Simulation summary

When the (10-10) surface of cinnabar-type HgSe in P3121 (13.5 Å film) is calculated with DFT-PBEsol, the electron affinity (EA) is 4.75 eV.
We ran DFT-PBE on the neutral lanthanum vacancy (V_La) in BLaNNi in P4/nmm (32-atom cell) and found that its density of states within about 0.4 eV of the Fermi energy is 0.367 states/eV per atom.
When the neutral fluorine vacancy (V_F) (7-fold site) in CaF2HfO2 in R3m (24-atom cell) is calculated with DFT-PBEsol, the average outward relaxation of the first-neighbor shell around the defect is -0.218 Å and the greatest distance moved by any host atom is 0.603 Å.
When Cd4HgTe5 in I-4 is calculated with DFT-PBEsol, the a-axis lattice constant is 10.27 Å, the cell parameter along the c axis is 6.492 Å, the mass density is 6.252 g/cc, the mean nearest-neighbor separation is 2.810 Å and the closest atom–atom distance is 2.809 Å.
We ran DFT-PBEsol on Ta substituting for Nb in NbMoN2 in P-6m2 (1 in 8) and found that its density of states within about 0.4 eV of the Fermi energy is 0.402 states/eV per atom.
We ran DFT (LDA) on a sheet of PtS2Se2Sn in P2/m (3 layers) and found that its ionization potential is 5.96 eV.
When the (001) surface of PdAl in P213 (9.8 Å film) is calculated with RPBE, the density of states within about 0.2 eV of the Fermi energy is 0.318 states/eV per atom.
We ran DFT (r2SCAN) on an indium-for-silicon substitution (In_Si) (site 5 of 5) in GeSi5W3 in Cm (1 in 15) (remark: doubtful: it includes the strain energy of another functional's geometry) and found that its ΔE_sub is 2.28 eV.
When a sheet of 4H-niobium diselenide (1 layer) is calculated with PBE+D3(BJ), the mean nearest-neighbor separation is 2.599 Å, the out-of-plane distance between the outermost atoms is 3.367 Å and the a-axis lattice constant is 3.429 Å.
When a (1 0 0) slab of tetragonal magnesium hydride (15.6 Å film) is calculated with DFT-PBEsol, the electron affinity (EA) is 2.94 eV.
We ran DFT (r2SCAN) on Cd3ZnTe4 in Amm2 and found that its ΔEf is -0.55 eV per atom.
We ran r2SCAN+rVV10 on a phosphorus-for-carbon substitution (P_C) in B1 hafnium carbide (1 in 16) and found that its density of states within about 0.4 eV of the Fermi energy is 0.131 states/eV per atom.